Calculated properties

The reaction H2O(g) → OH* + H* (dissociative adsorption; OH goes to the Ga atom and H to the As atom) at two top atoms that face each other across a trough (bare Ga and bare As) on clean GaAs(110) surface (1.35 nm² cell) was studied in rev-vdW-DF2//r2SCAN+rVV10 (remark: not checked against measurements), where its E$_{ads}$ before reaction (negative = bound) equals -0.79 eV and its reaction energy from separated reactants to product equals -0.09 eV. Within rev-vdW-DF2//r2SCAN+rVV10, the etch step (*Ge)2(*GeH)Ge(OH) + HF(g) → (*Ge)2GeF(OH) + *GeH2 (HF breaking the Ge-Ge dimer bond) on (2×1)-reconstructed Ge(100) surface with each dimer atom capped by a single H (1.28 nm² cell) (remark: not checked against measurements) is found to have an adsorption energy E$_{ads}$ before reaction (negative = exothermic) of -0.64 eV and a product energy relative to the separated reactants of -0.55 eV. Within rev-vdW-DF2//r2SCAN+rVV10, the etch step (*Si)2(*SiI)SiI + Br(g) → (*Si)2SiIBr + *SiI• (Br• breaking the Si-Si dimer bond) on mono-I-terminated Si(100)-(2×1) (one I bonded to each dimer atom) (1.18 nm² cell) (remark: not checked against measurements; includes the strain of a crowded layer; without the halogen atom's spin-orbit coupling) is found to have an E$_{ads}$ before reaction (negative = bound) of -0.85 eV. Within rev-vdW-DF2//r2SCAN+rVV10, the etch step *Ir + *OH + HF(g) → *Ir-F + H2O(g) (HF turning OH into H2O; once the site has reacted with 1 HF) on (110)-oriented IrO$_{2}$ with a clean surface (1.20 nm² cell) (remark: not checked against measurements) is found to have an E$_{ads}$ before reaction (negative = bound) of -0.98 eV and a best-site net reaction energy including product desorption, relative to the separated reactants of 0.52 eV. The ligand transfer F* + HCOOH → HCOO* + HF, which hands HCOO to a top La atom (originally bonded to 9 F) on LaF$_{3}$ surface with (0001) orientation (1.33 nm² cell) was studied in ωB97M-V//r2SCAN+rVV10 (remark: not checked against measurements), where its E$_{ads}$ before reaction (negative = bound) equals -0.98 eV, its reaction energy at infinite separation of both reactants and products equals -0.06 eV, its energy of reaction from the isolated reactants to the adsorbed products, without desorption equals -0.95 eV and its desorption energy of the gaseous reaction product equals 0.88 eV. Within HSE06-D3(BJ)//r2SCAN+rVV10, the reaction Ga(C2H5)3(g) → Ga(C2H5)2* + C2H5* (dissociative adsorption; Ga(C2H5)2 goes to the P atom and C2H5 to the In atom) at two bonded surface atoms (bare In and bare P) on clean InP(110) (1.47 nm² cell) (remark: not checked against measurements) is found to have an adsorption energy E$_{ads}$ of the reactant (negative = exothermic) of -1.69 eV and a reaction energy ΔE (separated reactants → product) of -1.71 eV. The etch step (*O)2SiF2 + HF(g) → (*O)SiF3 + *OH (HF breaking the Si-O back bond; once the site has reacted with 2 HF) on siloxane-terminated α-quartz SiO$_{2}$(0001), bare (1.44 nm² cell) was studied in HSE06-D3(BJ)//r2SCAN+rVV10 with a ωB97M-V cluster correction (remark: not checked against measurements), where its adsorption energy E$_{ads}$ before reaction (negative = exothermic) equals -0.23 eV and its product energy relative to the separated reactants equals -0.26 eV. The etch step HF(g) → F (on 1 Mo) + H (on 1 N) (HF splitting its H-F bond, starting over Mo and N) on clean β-Mo$_{2}$N(001) (1.44 nm² cell) was studied in RPBE//r2SCAN+rVV10 (remark: not checked against measurements; its electronic state is in doubt; r2SCAN+rVV10's magnetism here may be an artefact; the surface is metastable, as it has a lower form), where its E$_{ads}$ before reaction (negative = bound) equals -0.06 eV and its reaction energy relative to the separated reactants equals -0.76 eV. The reaction NH3(g) + CH3* → NH2* + CH4(g) (exchange with a surface group; the molecule's H atom bonds to the surface group's C atom, and the rest of the molecule stays on the surface) at a surface B atom next to N on otherwise bare GaN(10-10) (a neighbouring N bears H, 1.32 nm² cell) was studied in rev-vdW-DF2//r2SCAN+rVV10 (remark: not checked against measurements), where its E$_{ads}$ before reaction (negative = bound) equals -1.51 eV, its E$_{rxn}$ (separated products vs. separated reactants) equals -0.63 eV, its energy of reaction from isolated reactants to adsorbed products, before any product desorbs equals -0.85 eV and its energy cost of desorbing the gaseous product from the surface equals 0.22 eV. Within rev-vdW-DF2//r2SCAN+rVV10, the etch step (*N)(*O)2Si(OH) + H2O(g) → (*N)(*O)Si(OH)2 + *OH (H2O breaking the Si-O back bond, with a neighbouring group of the surface as the proton's relay) on amorphous Si$_{2}$N$_{2}$O surface bearing 1.7 NH$_{2}$ groups, 3.4 OH groups and 3.4 NH groups per square nanometer (at the Si that starts bonded to O at 1.62, O at 1.63, O at 1.63 and N at 1.71 Å, whose 1.63 Å bond breaks, 1.18 nm² cell) (remark: not checked against measurements; one patch of a glass that a learned potential made; one site of one small amorphous model; the surface is metastable, as it has a lower form) is found to have an adsorption energy E$_{ads}$ before reaction (negative = exothermic) of -0.93 eV and a ΔE$_{r}$ for the best of the sites examined (separated reactants to product) of -0.22 eV. The etch step *HfF4 + HF(g) → *HfF4-F + H (on 1 O) (HF splitting its H-F bond) on F-terminated m-HfO$_{2}$(-111) (18.3 F nm⁻²) (at a site where one Hf atom starts bonded to O at 1.96, O at 1.98, O at 2.22, F at 2.01, F at 2.05, F at 2.14, F at 2.34 Å, 1.31 nm² cell) was studied in r2SCAN+rVV10 (remark: not checked against measurements; the surface is metastable, as it has a lower form), where its E$_{ads}$ before reaction (negative = bound) equals -0.82 eV and its reaction energy relative to the separated reactants equals 0.43 eV. Within RPBE//r2SCAN+rVV10, the ligand transfer F* + SiH2Cl2 → Cl* + SiH2FCl, which hands Cl to a top Zn atom (originally bonded to 4 F and 1 O) on surface-fluorinated wurtzite ZnO(10-10), θ(F) = 11.9 nm⁻² (1.34 nm² cell) (remark: not checked against measurements; the surface is metastable, as it has a lower form) is found to have an E$_{ads}$ before reaction (negative = bound) of 0.38 eV, a reaction energy at infinite separation of both reactants and products of -0.79 eV, an energy of reaction from the isolated reactants to the adsorbed products, without desorption of -0.43 eV and a desorption energy of the gaseous reaction product of -0.36 eV. Within r2SCAN+rVV10, the reaction O-H* + WF6 → O-WF5* + HF (first ligand exchange) on a-Al$_{2}$O$_{3}$ surface, OH coverage 7.2 nm⁻² (1.11 nm² cell) (remark: not checked against measurements; one patch of a glass that a learned potential made; other bonds change too) is found to have an E$_{ads}$ before reaction (negative = bound) of -1.42 eV, an E$_{rxn}$ (separated products vs. separated reactants) of -0.83 eV, an energy of reaction from isolated reactants to adsorbed products, before any product desorbs of -1.46 eV and an energy cost of desorbing the gaseous product from the surface of 0.64 eV. The reaction SiMe3(NMe2) → SiMe3* + NMe2* (dissociative adsorption) on Re(0001) surface, no adsorbates or surface termination groups (1.05 nm² cell) was studied in rev-vdW-DF2//r2SCAN+rVV10 (remark: not checked against measurements), where its E$_{ads}$ before reaction (negative = bound) equals -1.12 eV and its reaction energy from separated reactants to product equals -1.66 eV. The reaction NH2N(CH3)2(g) → NH2* + N(CH3)2* (dissociative adsorption; NH2 goes to the N rest atom and N(CH3)2 to the Al adatom) at an adatom and the nearest rest atom (bare Al and bare N) on clean AlN(000-1) surface with aluminum adatoms in a (2×2) arrangement (1.00 nm² cell) was studied in rev-vdW-DF2//r2SCAN+rVV10 (remark: not checked against measurements), where its E$_{ads}$ before reaction (negative = bound) equals -2.25 eV. Within r2SCAN+rVV10, the reaction O-H* + InMe3 → O-InMe2* + CH4 (first ligand exchange) on hydroxylated h-La$_{2}$O$_{3}$(0001) with 10.0 OH/nm² (1.20 nm² cell) (remark: not checked against measurements) is found to have an E$_{ads}$ before reaction (negative = bound) of -1.61 eV and an E(separated products, best site found) − E(separated reactants) of -2.15 eV.